{"compound": "gas-phase negative ion formation via e⁻ + S(O)H2 → S(O)H + H⁻", "method": "B2GP-PLYP-D3(BJ)//ωB97X-D3(BJ)", "remark": "not checked against measurements", "thermochemical threshold energy at 0 K [eV]": 1.81}
{"compound": "zincblende InP", "space_group": "No. 216", "system": "indium vacancy defect, N↑ − N↓ equivalent to 2 μB at q = -1 and 1 μB at q = -2", "method": "hybrid DFT (HSE06)", "remark": "the same atoms are lower as another defect; the spin is unsure; from an extrapolated curve; such values missed their lab check", "relaxation energy (charge -1, from the geometry of charge -2) [eV]": 0.27, "Huang Rhys factor (charge -1, from the geometry of charge -2)": 22}
{"compound": "interstitial Sb in organosilicate glass (SiCOH) with a CH3/Si ratio of 2/3", "system": "charge state -1, E_F at midgap, averaged over the lowest-energy site of each cell", "method": "DFT (r2SCAN)", "remark": "not checked against measurements; the glass is a bond-switching model", "solution energy (against bulk Sb) [eV]": 3.64, "solution energy (against a free Sb atom) [eV]": 1.10}
{"compound": "clean Si(001)-(2×1) apart from the reaction site", "system": "reaction GeH3* → GeH2* + H* (decomposition of an adsorbed fragment; the group's H moves to a surface Si atom that is bonded to its site, and its Ge atom bonds to a surface Si atom that is bonded to its site) at neighbouring atoms of two dimers in one row (Si-GeH3 and Si-H), surface cell area 2.36 nm²", "method": "rev-vdW-DF2//r2SCAN+rVV10", "remark": "not checked against measurements", "reaction energy (to the product, at the best site found) [eV]": -1.02}
{"compound": "anatase TiO2", "space_group": "I41/amd", "system": "Mg on Ti's site, charge 0, atom: Mg with 6 O at 1.94 to 2.51 Å, part of the defect", "method": "DFT (r2SCAN)", "remark": "metastable, as the same atoms form a lower defect", "Bader charge of Mg (ground state) [e]": 1.69}
{"compound": "am-Al2O3 with a surface OH concentration of 7.2 per nm²", "system": "N atom (bonded to 2 H and C, and to Al of the surface) of intact adsorbed tBuNH2, at a coverage of 0.90/nm²", "method": "r2SCAN+rVV10", "remark": "one small patch, and a learned potential made the glass; the surface is metastable, as it has a lower form", "bond length N-H [Å]": 1.02, "bond length N-C [Å]": 1.50, "bond length N-Al (to the surface) [Å]": 2.07, "height above the adsorbate-free surface's top heavy atom [Å]": 0.2}
{"compound": "Q³ α-cristobalite SiO2(101) surface (4.9 SiOH nm⁻²)", "system": "band of the bend of OH bonded to Si (the lower in wavenumber of 2 such; one mode per cell) at the reacting site after the step O-SiH3* + H2O → O-SiH2(OH)* + H2 (earlier: SiH3(NiPr2) binds at O-H and loses NiPr2 as HNiPr2), 1.6 nm² supercell", "method": "r2SCAN+rVV10", "remark": "such values missed their lab check in r2SCAN+rVV10; the product may have lower forms", "harmonic wavenumber [cm-1]": 1032, "harmonic wavenumber with D in place of H [cm-1]": 781}
{"compound": "N(CH3)3/Pt(111)", "system": "1.29 nm² surface supercell", "method": "RPBE//rev-vdW-DF2", "mean adsorption energy per adsorbate (negative if bound) (0.8 per nm²) [eV]": -0.16, "mean adsorption energy per adsorbate (negative if bound) (1.6 per nm²) [eV]": 0.00, "mean adsorption energy per adsorbate (negative if bound) (2.3 per nm²) [eV]": 0.14, "mean adsorption energy per adsorbate (negative if bound) (3.1 per nm²) [eV]": 0.40}
{"compound": "SiCl2CH2CHCH2* → CH2CHCH2* + SiCl2* on Si-terminated IrSi(011) (b < a < c)", "method": "optB88-vdW//rev-vdW-DF2", "remark": "not checked against measurements", "reaction energy (each species adsorbed separately) [eV]": -0.22}
{"compound": "HfZrO4", "space_group": "No. 7", "system": "platinum-for-hafnium substitution, μ_tot(q = -1) = 1 μB, μ_tot(q = -2) = 0 μB, q = -2 in a metastable atomic configuration", "method": "DD-r2SCAN", "remark": "one vibration describes it poorly; the host also self-traps holes; such values missed their lab check", "emission width at 0 K (hole capture at charge -2) [eV]": 0.48}
{"compound": "reaction Ta(NH3)Cp(CO)* → TaCp(CO)* + NH3* on N-terminated ε-TaN(10-11)", "method": "r2SCAN+rVV10//rev-vdW-DF2", "remark": "the same calculation in rev-vdW-DF2 missed its lab check; the barrier may be far too high, as the path may not begin at the reactant's lowest pose", "activation barrier from the adsorbed reactant [eV]": 0.64}
{"compound": "amorphous-phase InGaZnO4", "system": "O atom (bonded to 3 In and 1 Zn; 3.43 Å from the defect) at an O vacancy (charge 0; the missing O was bonded to 1 In and 3 Zn; nearest metals In at 1.5 Å, Zn at 2.0 Å, Zn at 2.1 Å, Zn at 2.2 Å and Ga at 3.9 Å)", "method": "LAK on r2SCAN geometries", "remark": "such values missed their lab check; a learned potential made the glass; the sign means little, as η is near 1", "quadrupole coupling C_Q of ¹⁷O [MHz]": 2.21}
{"compound": "gaseous RuOF2", "system": "10 Pa in 100 Pa of N2", "method": "unimolecular rate theory on ωB97M-V//PBE0-D3(BJ)", "remark": "this method missed its lab check on main-group rates; the fastest channel needs a change of spin, so may be far slower; a ground state's spin is unsure; spin-orbit coupling is treated only roughly", "log10 of an upper bound on the total one-step unimolecular decomposition rate in s⁻¹ (100 °C)": -41.1, "log10 of an upper bound on the total one-step unimolecular decomposition rate in s⁻¹ (200 °C)": -29.8, "log10 of an upper bound on the total one-step unimolecular decomposition rate in s⁻¹ (300 °C)": -22.4, "log10 of an upper bound on the total one-step unimolecular decomposition rate in s⁻¹ (400 °C)": -17.3}
{"compound": "wurtzite AlN", "space_group": "P63mc", "system": "Cr migration by the interstitial mechanism, path: the lowest for long-range travel within one plane, charge +3", "method": "hybrid DFT (HSE06)", "remark": "not checked against measurements", "migration barrier [eV]": 2.42}
{"compound": "gaseous GaMe2(NHtBu)", "system": "name: (tert-butylamido)dimethylgallium", "method": "binary-encounter-Bethe (BEB) theory on Hartree-Fock orbitals with an ωB97M-V threshold", "remark": "not checked against measurements", "total electron-impact ionization cross section at 10 eV [Å²]": 0.304, "total electron-impact ionization cross section at 12 eV [Å²]": 0.869, "total electron-impact ionization cross section at 15 eV [Å²]": 2.52, "total electron-impact ionization cross section at 20 eV [Å²]": 7.38, "total electron-impact ionization cross section at 30 eV [Å²]": 14.4, "total electron-impact ionization cross section at 50 eV [Å²]": 20.4}
{"compound": "tetragonal (P42/nmc) phase of Hf0.5Zr0.5O2 doped with Ga on 6.25% of cation sites, with 1.56% of the O sites vacant for charge compensation", "system": "on a (111) polar-phase template at +3% epitaxial strain, in its own energetically favored orientation, one Hf15Zr15Ga2O63 quasirandom configuration", "method": "HSE06 on r2SCAN+rVV10 geometries", "remark": "not checked against measurements; the tetragonal cell is distorted, and is tetragonal only on average", "calculated band gap (counting any defect levels) [eV]": 5.68}
{"compound": "wurtzite BeO", "space_group": "P63mc", "system": "As migration by the interstitial mechanism, path: the lowest for long-range travel, charge -1", "method": "DFT (r2SCAN)", "remark": "a rival form or path lies close; not checked against measurements", "migration barrier at a hydrostatic volume change of -1.5% [eV]": 1.068, "migration barrier at a hydrostatic volume change of +1.5% [eV]": 1.023, "migration barrier at -2% biaxial strain in the (001) plane [eV]": 1.015, "migration barrier at -1% strain under uniaxial stress along [100] in the most favourable orientation [eV]": 1.071, "migration barrier at +1% strain under uniaxial stress along [100] in the most favourable orientation [eV]": 1.084}
{"compound": "an adlayer of CH3O on Si-terminated PtSi(011) (axes b < a < c)", "system": "1.58 nm² cell", "method": "r2SCAN+rVV10//rev-vdW-DF2", "remark": "not checked against measurements; the surface itself rearranges; may be far too high, as forms that rebuild the surface were set aside", "mean formation energy per adsorbate (7.6 per nm², against CH4(g), H2O(g) and H2(g)) [eV]": -0.11, "mean formation energy per adsorbate (10.1 per nm², against CH4(g), H2O(g) and H2(g)) [eV]": 0.29, "mean formation energy per adsorbate (10.8 per nm², against CH4(g), H2O(g) and H2(g)) [eV]": 0.46}
{"compound": "Ge-for-Al substitution at the (21-30) 180° domain wall of wurtzite-structure AlN", "system": "IDB*-type boundary kinked every 2½ cells, advancing by displacement of its kinks, defect in the +1 charge state, 82 Å² of wall per defect", "method": "r2SCAN on r2SCAN+rVV10 geometries", "remark": "not checked against measurements; uncorrected for its images' field, which can attract the wall", "barrier for the wall to step through the defect (easier direction) [eV]": 1.246, "barrier for the wall to step through the defect (harder direction) [eV]": 1.248, "highest overall climb for the wall to pass the defect (easier direction) [eV]": 1.330, "highest overall climb for the wall to pass the defect (harder direction) [eV]": 1.335}
{"compound": "monoclinic ZrO2", "space_group": "No. 14", "system": "carbon at an interstitial site, charge -1, spin 1/2, about C1 symmetry, nucleus: O with 4 Zr at 2.16 to 2.31 Å, 2.69 Å from the atom with the most spin", "method": "hybrid DFT (HSE06)", "remark": "this charge is never the stable one", "principal ¹⁷O hyperfine value (smallest in size) [MHz]": -13.9, "principal ¹⁷O hyperfine value (middle in size) [MHz]": -13.9, "principal ¹⁷O hyperfine value (largest in size) [MHz]": -31.1, "core-polarization part of the isotropic ¹⁷O hyperfine coupling [MHz]": 4.38}
{"compound": "Int2 (GeCl2(OH)-OGeH3 + HCl, Ge–O cleavage, GeO2 cluster model, aq.)", "system": "3 further explicit waters, etchant at 1 mol/L, its parts already together, associative path; at this point: adduct", "method": "ωB97M-V/SMD//B3LYP-D4", "Ge-O Wiberg bond order (bond to the leaving group)": 0.45, "intrinsic atomic orbital charge on the central Ge [e]": 1.28, "intrinsic atomic orbital charge on the leaving O [e]": -0.78}
{"compound": "the gas-phase reaction Ru(C6H6)(cod) → Ru(cod) + C6H6", "system": "cod: 1,5-cyclooctadiene", "method": "ωB97M-V//PBE0-D3(BJ)", "remark": "not checked against measurements; unsure, as CCSD(T) disagrees", "bond dissociation enthalpy at 298 K [kJ/mol]": 248.2, "Gibbs energy of reaction at 298 K and 1 bar [kJ/mol]": 195, "Gibbs energy of reaction at 500 K and 1 bar [kJ/mol]": 157, "Gibbs energy of reaction at 700 K and 1 bar [kJ/mol]": 121}
{"compound": "a-SiOₓ (x = 1.5, Si44O66 model)", "system": "reaction Si-Si + HF → Si-F + H-Si of one molecule with one Si-Si bond, selected typical bond: 2.32 Å, target Si coordination: 3 O and 1 Si, leaving Si coordination: 2 O and 2 Si, angles to the bond at the leaving atom: 97°, 109°, 130°", "method": "r2SCAN+rVV10", "remark": "the glass is a bond-switching model", "zero-point correction to the energy of the molecule beside the bond before it reacts (relative to the free gas and the empty glass) [eV]": 0.08, "zero-point correction to the reaction energy (from the free gas and the empty glass) [eV]": 0.09}
{"compound": "In3AlAs4", "space_group": "No. 215", "system": "ruthenium-for-indium substitution, ordered alloy", "method": "hybrid DFT (HSE06)", "distance from the Ru atom to its nearest neighbour, As (charge 0) [Å]": 2.41, "displacement of the Ru atom from the lattice site (charge 0) [Å]": 0.12, "distance from the Ru atom to its nearest neighbour, As (charge -1) [Å]": 2.44, "displacement of the Ru atom from the lattice site (charge -1) [Å]": 0.01}
{"compound": "monoclinic HfO2", "space_group": "No. 14", "system": "calcium-for-hafnium substitution, defects of charge -2 at 1×10²⁰ cm⁻³, no scattering by free electrons or holes, mean over crystal directions", "method": "PBEsol (partly with r2SCAN force constants) + T-matrix and Boltzmann transport", "remark": "the same calculation in r2SCAN missed its lab check on dopants that give free carriers; the defect's scattering is probably a little low; the host's anharmonic force constants fit less well than usual", "lattice thermal conductivity at 200 K [W/(m K)]": 17.8, "lattice thermal conductivity at 400 K [W/(m K)]": 8.70, "lattice thermal conductivity at 600 K [W/(m K)]": 5.97}
{"compound": "thermal ALD of TiSi2 on Si-terminated C54-TiSi2(111) from TiCl4, then SiH3Cl", "system": "doses: 10 Pa for 2 s then 100 Pa for 10 s, with 5 s purges", "method": "a mean-field microkinetic model on rev-vdW-DF2 (worse than guessing on published processes)", "remark": "this model missed its lab check; some by-products' volatility is assumed; saturation is unsure, as dense layers rebuild the surface; self-limited growth", "net Si growth per cycle (300 °C) [atoms/nm²]": 2.3, "net Ti growth per cycle (300 °C) [atoms/nm²]": 1.1, "net Si growth per cycle (400 °C) [atoms/nm²]": 4.6, "net Ti growth per cycle (400 °C) [atoms/nm²]": 2.3}
{"compound": "CuAu-I ordered InGaAs2", "space_group": "P-4m2", "system": "vacancy of As next to interstitial H, In and Ga in alternate (001) planes (the real alloy is mostly random), charge 0, Cs symmetry, local vibrational mode: the 3rd highest of 3, a bend or wag of H across its bond to Ga", "method": "PBEsol at r2SCAN's lattice", "remark": "the structure may be metastable in r2SCAN", "harmonic wavenumber (64-site cell, one k-point) [cm-1]": 489}
{"compound": "C14 ZrOs2", "system": "r2SCAN-relaxed structure", "method": "r2SCAN + spin-orbit coupling + Boltzmann transport with a constant mean free path", "remark": "the same calculation in r2SCAN missed its lab check", "apparent carrier density from the size of the mean Hall coefficient at 295 K [×10²² cm⁻³]": 2.84, "Hall mobility at 295 K per nm of mean free path [cm²/(V s)]": 1.10}
{"compound": "β-Si3N4", "space_group": "No. 176", "system": "pair made of a nitrogen vacancy defect and a carbon-for-nitrogen substitution, lowest-energy structure taken separately for each charge", "method": "DD-r2SCAN", "remark": "not checked against measurements", "transition level above valence band (0/-1) [eV]": 4.06, "pressure coefficient of the transition level's height above the valence band (0/-1) [meV/GPa]": 1, "pressure coefficient of the transition level's depth below the conduction band (0/-1) [meV/GPa]": 13}
{"compound": "HfSiO4", "space_group": "No. 141", "system": "gallium-for-silicon substitution", "method": "r2SCAN with HSE06 band edges + a polaron self-interaction correction", "remark": "a charge may not be stable; the host's gap may be too narrow; this method missed its lab check", "transition level above valence band (0/-1) [eV]": 1.20, "transition level below conduction band (0/-1) [eV]": 6.05}
{"compound": "short-circuited Pt(111)/Hf0.5Zr0.5O2(111)/Pt(111) capacitor with the film in the ferroelectric Pca2_1 phase", "system": "single-domain ordered-alloy film of 4 cation layers, abrupt interfaces, fcc-Pt coherently strained to the film, cubic fluorite as the polarization reference", "method": "r2SCAN+rVV10", "remark": "not checked against measurements; rough, as the film has no bulk-like middle; an electrode reconstructed", "out-of-plane polarization in the film's middle as a share of the bulk's [%]": 101}
{"compound": "elementary step CH3NCH* → CH3NC* + H* at the Al/Ir-terminated (110) surface of IrAl", "method": "optB88-vdW//rev-vdW-DF2", "remark": "not checked against measurements", "reaction energy (each species adsorbed separately) [eV]": -0.21}